Computed values

HSE06 run on Bi on Sn's site in free-standing monolayer 1T-SnS2 (remark: not checked against measurements) finished: neutral-defect formation energy with μ_Bi from solid Bi and μ_Sn from α-Sn = 1.64 eV
r2SCAN+rVV10 run on hexagonal wurtzite AlN(0001) slab between the N-terminated (111) surfaces of two VN electrodes shorted together, film: 8 cation layers, single domain, electrodes: cubic (B1) VN strained to film, interfaces: abrupt (remark: not checked against measurements; the electrode is strained by up to 5.6%; an electrode reconstructed) finished: E⊥ in the film (normal to the film plane, negative if opposing P) = 3.0 MV/cm
ωB97X-D3(BJ) run on an intermediate of the gas-phase ligand exchange Ir(acac)(CO)2 + SiH3N(CH3)2 → Ir(N(CH3)2)(CO)2 + SiH3OC(CH3)(CHC(CH3)(O)), singlet, with both the old and the new bonds; acac: acetylacetonate finished: r(Si–O) for the bond made in the reaction = 1.91 Å, Si–O Mayer BO (bond made in the reaction) = 0.75
rev-vdW-DF2//r2SCAN+rVV10 run on Ti(0001) with 0.8 Cl per nm² on its terrace, etch step *Ti + *Cl → TiCl(g) (the Ti is an adatom, and takes Cl from the terrace), 1.19 nm² cell (remark: not checked against measurements; its electronic state is in doubt; r2SCAN+rVV10's magnetism here may be an artefact; the open-shell product is less sure; the saddle may be that of another motion) finished: Ea,overall (largest rise from any state to a later one, incl. desorption) = 4.94 eV
r²SCAN run on substitutional N on the O site in amorphous In-Ga-O (In:Ga = 1:1), site: O, original neighbors: Ga 1.89 Å, Ga 1.92 Å, In 2.16 Å, Ga 2.20 Å (remark: a learned potential made the glass; not checked against measurements, and a related check on crystals missed; a single hole may be bound too weakly; one site in one model) finished: trap depth Ec − Et (0/-) = 0.82 eV, trap level Et − Ev (0/-) = 0.93 eV
PBEsol + non-self-consistent spin-orbit coupling on rescaled r2SCAN geometries run on AlPt [P2_13], isolated 0.84 nm thick (111) slab, 12 atomic layers thick, inequivalent surfaces, Pt termination on top, cleaved 0.87 Å above the next Al plane, current in the [10-1] direction at 300 K (remark: not checked against measurements) finished: ballistic conductance per unit width for a Fermi level shift of -0.2 eV = 3.54 G₀/nm, ballistic conductance per unit width for a Fermi level shift of -0.1 eV = 3.11 G₀/nm, ballistic conductance per unit width for a Fermi level shift of +0.1 eV = 2.21 G₀/nm, ballistic conductance per unit width for a Fermi level shift of +0.2 eV = 2.24 G₀/nm
r2SCAN+rVV10 run on TMS-functionalized SiO2(101) (α-cristobalite, 2.4 OTMS and 2.4 OH per nm²), band of the umbrella of CH3 bonded to Si (12 modes per cell), supercell cross-section 1.6 nm² (remark: not checked against measurements; one of several forms of this termination) finished: IR intensity per cell from the dynamic dipole normal to the surface = 81 km/mol
ωB97M-V/C-PCM//B3LYP-D4 run on the aqueous cleavage of the Ga-N bond of GaCl2(H2O)-NH2 (a cluster model of GaN) by acid hydrolysis with H3O⁺, 3 further explicit waters, etchant at 1 mol/L, hydrolysis (remark: this method missed its lab check; the change with temperature is unreliable; the metal has fewer neighbors than in many solids, so may react far more easily than its film; the metal may hold too few waters; ωB97M-V's barriers on metals are below measured ones) finished: log10 of the per-bond transition state theory rate in s⁻¹ at 80 °C in 1 M etchant = 3.2, log10 of the per-bond transition state theory rate in s⁻¹ at 160 °C in 1 M etchant = 3.3
ωB97X-D3(BJ) run on gaseous SnMe3(CF3)⁻, doublet, anion of: trimethyl(trifluoromethyl)tin (remark: the ion is at best metastable) finished: net atomic charge of tin in the Hirshfeld scheme = 0.22 e, least positive Hirshfeld (stockholder) charge on one coordinated methyl group = -0.28 e, most positive methyl ligand charge (Hirshfeld) = -0.24 e, trifluoromethyl group charge (Hirshfeld) = -0.45 e, net Hirshfeld spin population at the Sn site = 0.53, minimum Hirshfeld spin population on a single methyl ligand = 0.01
r2SCAN+rVV10 run on clean Ru(0001) surface, reaction HfCl4 → HfCl3* + Cl* at a full inhibitor layer of bis(dimethylamino)dimethylsilane (bound by SiMe2(NMe2)2 → SiC6H17N2* + ½ H2; 1.9 per nm²), simulation cell cross-section 1.57 nm² (remark: not checked against measurements; the inhibitors move aside, over an unknown barrier) finished: ΔE_rxn (separated reactants → adsorbed products) = -1.56 eV
transition-state theory on rev-vdW-DF2//r2SCAN+rVV10 run on Cu2O(100) surface bearing 5.6 bridging OH groups per nm², representing the native oxide of copper, reaction Ru(EtCp)2 → C14H17Ru* + H* (by C-H scission, and then H2O leaves to the gas; Ru(EtCp)2 = bis(ethylcyclopentadienyl)ruthenium) at a full inhibitor layer of (dimethylamino)trimethylsilane (bound by SiMe3(NMe2) + H* → SiC3H9* + C2H7N; 2.8 per nm²), less one molecule per cell,, in-plane cell area 1.43 nm², pressure of the gas 10 Pa (remark: not checked against measurements; from a constrained structure, not a true saddle; the highest top is that of the by-product's leaving; the true top may be higher; with estimated vibrations) finished: Arrhenius activation energy of the reaction from the adsorbed state at 250 °C = 1.66 eV, log10 of the first-order rate constant for reaction of the adsorbed species, in s⁻¹, at 250 °C = -3.0, log10 of the reactive sticking coefficient at 250 °C = -15.4
r²SCAN run on tantalum [Im-3m], Cl interstitial defect (remark: not checked against measurements) finished: ΔEf relative to the most stable Cl site = 0.00 eV
ωB97X-D3(BJ) run on oxidative addition reaction Ru(CH2CHCHCH2)(CO)2 + HI → RuH(CH2CHCHCH2)I(CO)2 in the gas phase finished: Hirshfeld atomic charge on ruthenium in reactant 1 = 0.31 e, R_I–H (reacting bond in reactant 2) = 1.61 Å, MBO of the reacting I–H bond in reactant 2 = 0.99, Hirshfeld charge of the iodine atom in the second reactant = -0.06 e
HSE06+D3(BJ)//r2SCAN+rVV10 run on Fe_6 cluster supported on a WSe2 monolayer, minimum-energy configuration found, non-reacted with the surface (remark: the same calculation in r2SCAN+rVV10 missed its lab check; a much lower form may have been missed) finished: island binding energy per atom with respect to well-separated adatoms (> 0 if bound) = 1.38 eV, binding energy per atom relative to free atoms (positive = bound) = 1.87 eV
rev-vdW-DF2 run on CHCHCHC adsorbed on Co(0001) finished: nearest surface Co distance from adsorbate C = 1.82 Å, maximum C–C bond distance in the adsorbate = 1.45 Å, r_max(C–H), adsorbate-internal bonds = 1.14 Å
HSE06 run on P42/nmc-phase HfO2 whose cation sites are 12.5% Dy and whose O sites are 3.12% vacant, the vacancies compensating the dopant, unstressed, disorder represented by a single Hf28Dy4O62 quasirandom cell (remark: the same calculation in r2SCAN+rVV10 missed its lab check; the tetragonal cell is distorted, and is tetragonal only on average; the cell is held, and may deform if free) finished: εr^S (static, mean) = 37.1, smallest principal component of the clamped static dielectric tensor = 28.0, intermediate principal static dielectric constant at constant strain = 29.8, ε_max^S (static, largest principal value) = 53.6
ωB97M-V//ωB97X-D3(BJ) run on gas-phase fragmentation of the MoH(CO)2⁻ anion to H⁻ and neutral Mo(CO)2 (remark: not checked against measurements; a ground state's spin is unsure) finished: reaction energy for dissociation at 0 K = 3.61 eV
r²SCAN run on Ge-doped wurtzite GaN with Ge on 12.5% of cation sites and charge-compensating vacancies on 4.17% of cation sites, cell and ions relaxed to zero stress, one Ga40Ge6N48 SQS cell, single ferroelectric domain (remark: not checked against measurements) finished: piezoelectric stress constant e33 = 0.74 C m⁻², piezoelectric stress constant e31 = -0.36 C m⁻², piezoelectric stress constant e15 = -0.28 C m⁻², piezoelectric stress constant e31,f of a clamped thin film = -0.53 C m⁻²
r2SCAN+rVV10 run on Sc-doped wurtzite GaN with Sc on 50% of cation sites, (0001) thin film under 0% biaxial strain, one quasirandom Ga24Sc24N48 supercell (remark: this method missed its lab check) finished: electronic dielectric constant in the basal plane = 5.89, ε∞,∥ = 6.13
RPBE//r2SCAN+rVV10 run on bare germanium (001) wafer surface, 2×1 reconstructed, reaction SiH2Cl2(g) → SiH2Cl* + Cl* (dissociative adsorption; the two halves go to facing atoms of two dimer rows) at whichever two nearby dimer atoms give the lowest path (bare Ge and bare Ge), periodic surface cell, 2.56 nm² (remark: not checked against measurements) finished: adsorption energy before reaction, E(adsorbed) − E(separated) = 0.39 eV, reaction energy from separated reactants to product = -0.35 eV
binary-encounter-Bethe (BEB) theory on Hartree-Fock orbitals with an ωB97M-V threshold run on gaseous CF2=C=CF2, name: tetrafluoroallene finished: peak electron-impact total ionization cross section (TICS) = 8.26 Å²
r²SCAN run on tungsten carbide [P-6m2], C-site Ni, rich limits from the elemental reference phases or the onset of spontaneous vacancy formation, neglecting secondary compound phases (remark: not checked against measurements) finished: solution energy of Ni under W-rich conditions, relative to bulk Ni = 5.22 eV, solution energy of Ni under C-rich conditions, relative to bulk Ni = 5.68 eV
CCSD(T)//ωB97X-D3(BJ) run on the gas-phase dissociative electron attachment e⁻ + RuO2(OH) → RuO2⁻ + OH (remark: not checked against measurements; some of this molecule's thresholds have a large triples correction) finished: 0 K thermochemical threshold energy = 1.03 eV
PBEsol run on Cl substituting for Co at the Σ5 (310)[001] symmetric tilt grain boundary in fluorite CoSi2, solute concentration per unit boundary area: 1.12 nm⁻² (remark: not checked against measurements; a lower structure may exist) finished: energy of segregation from the same kind of site in bulk CoSi2 to the most stable site (negative if bound) = -0.60 eV
HSE06 on r2SCAN geometries run on amorphous In-Ga-Zn oxide (In:Ga:Zn = 2:2:1), Ga atom (bonded to 4 O; 2.60 Å from the defect) at interstitial H (charge -1; as H on metal; nearest metals In at 1.7 Å, Ga at 2.5 Å, Ga at 2.6 Å, Zn at 3.2 Å and Ga at 3.3 Å) (remark: such values missed their lab check; a learned potential made the glass; usually not the lowest form at this charge; includes a lasting rearrangement of the glass) finished: ⁷¹Ga quadrupole coupling C_Q (eQV_zz/h) = 17.7 MHz
B2GP-PLYP-D3(BJ)//ωB97X-D3(BJ) run on gas-phase dissociative attachment (e + CF3CF2CHF2 → CF3⁻ + CHF2CF2), parent molecule: 1,1,1,2,2,3,3-heptafluoropropane (remark: not checked against measurements) finished: 0 K thermochemical threshold energy = 2.20 eV
binary-encounter-Bethe (BEB) theory on Hartree-Fock orbitals with an ωB97M-V threshold run on gaseous MnCl2, name: manganese dichloride (remark: not checked against measurements; its ionization threshold is unsure; Hartree-Fock's electronic state may differ from DFT's) finished: ⟨σ_ion v⟩ for Maxwellian electrons at kT_e = 2 eV = 1.7e-16 m³/s, ⟨σ_ion v⟩ for Maxwellian electrons at kT_e = 3 eV = 1.7e-15 m³/s, ⟨σ_ion v⟩ for Maxwellian electrons at kT_e = 5 eV = 1.3e-14 m³/s, ⟨σ_ion v⟩ for Maxwellian electrons at kT_e = 10 eV = 6.7e-14 m³/s
r2SCAN+rVV10 run on h-boron nitride, B-site Ag finished: nearest-neighbour Ag–N distance, charge state -1 = 2.11 Å, Ag dopant offset from the lattice site at q = -1 = 1.09 Å, nearest-neighbour Ag–N distance, charge state -2 = 2.15 Å, Ag dopant offset from the lattice site at q = -2 = 1.12 Å
r2SCAN-D4//ωB97X-D3(BJ) run on the gas-phase dissociation W(N2) → W + N2 (remark: not checked against measurements; includes a large, rough spin-orbit shift; a ground state's spin is unsure) finished: energy required to break the bond at T = 0 K = 0.54 eV
CCSD(T)//ωB97X-D3(BJ) run on the gas-phase protolysis SiCl4 + HI → SiCl3I + HCl finished: ΔH_rxn at 298 K = 18.4 kJ/mol
harmonic transition-state theory on optB88-vdW//rev-vdW-DF2 run on dissociation step MoO(N(CH3)2)(ad) → MoO(ad) + N(CH3)2(ad) on the Mo(321) slab (remark: the same calculation in rev-vdW-DF2 missed its lab check on barriers) finished: log10 of the forward rate coefficient in s⁻¹ at 200 °C = 6.6, log10 of the forward rate coefficient in s⁻¹ at 300 °C = 7.7, log10 of the forward rate coefficient in s⁻¹ at 400 °C = 8.5, log10 kb (s⁻¹ per site, unit coverages) at 300 °C = 3.1
ωB97M-V//r2SCAN+rVV10 run on amorphous Al2O3 with 7.2 OH per nm², full inhibitor layer of dichlorodimethylsilane (bound by SiMe2Cl2 + H* → SiC2H6Cl* + HCl), 1.11 nm² cell, 3.6 molecules per nm² (remark: r2SCAN+rVV10 missed its lab check on layers' densities and losses; one patch of a glass that a learned potential made; the slab has a lower form) finished: total reaction energy of the layer divided by its number of molecules = -0.55 eV, reaction energy of putting back the most weakly held molecule = -0.15 eV